Task: estimate the r2SCAN+rVV10 with HSE06 band edges result for a Sb dopant on a Se site (SbSe) in Te2Se [#186] (remark: further charges may be stable).
Answer: (+1/−1) charge transition level above the VBM 0.19 eV and (+1/−1) charge transition level below the CBM 0.61 eV

Q: What does r2SCAN with HSE06 band edges give for H in an interstitial position (H(i)) in BaAl2(P2O7)2 [#2]?
A: The (+1/−1) charge transition level above the VBM is 4.24 eV and the (+1/−1) charge transition level below the CBM is 3.24 eV.